shandite-type Pd<sub>3</sub>Tl<sub>2</sub>S<sub>2</sub> by r2SCAN → D(E<sub>F</sub>) 0.49 per eV per atom
dirubidium trimolybdate (C2/c, No. 15) by r2SCAN shifted to the HSE06 gap → optical absorption edge at 1 μm⁻¹ (direct transitions only) 4.99 eV, theoretical absorption edge offset above E<sub>g</sub> 0.08 eV, optical absorption edge at 10 μm⁻¹ (direct transitions only) 5.14 eV, direct absorption coefficient at 589 nm 0.00 per μm, photovoltaic efficiency limit of a 0.5 μm film from direct optical transitions 0.0 %
PaPt<sub>3</sub> (P6<sub>3</sub>/mmc, No. 194) by r2SCAN → C<sub>abs</sub>/V of a small sphere in water (400–700 nm) 9.0 μm²/μm³, C<sub>abs</sub>/V of a small sphere in water (700–1350 nm) 3.1 μm²/μm³
V<sub>2</sub>Ru<sub>3</sub>Si (Cmmm, No. 65) by r2SCAN → average Bader volume per V atom 9.2 Å³, average Bader volume per Ru atom 16.5 Å³, average Bader volume per Si atom 10.5 Å³
Rb<sub>4</sub>Ac<sub>3</sub>InO<sub>8</sub> (R-3m, No. 166) by r2SCAN → theoretical E<sub>g</sub>^SOC 1.78 eV
CeRh (Cmcm, No. 63) by r2SCAN → m(Ce) 0.30 Bohr magnetons, m(Rh) -0.05 Bohr magnetons
La6Ga2NF (Fm-3m) by r2SCAN+rVV10 → CIELAB lightness 82, CIE 1976 a* coordinate 2, b* (CIELAB color) 2, C*<sub>ab</sub> 3
ordered Cs<sub>0.5</sub>K<sub>0.5</sub>MnBr<sub>3</sub> (C2/c, No. 15) by r2SCAN+U+rVV10 → Mn–Br nearest-neighbor distance 2.46 Å, K–Br nearest-neighbor distance 3.17 Å, Cs–Br nearest-neighbor distance 3.62 Å